DFT results

AlNi12Si3 (space group No. 123) | MACE-MPA-0 (machine-learned potential) | bulk modulus 194 GPa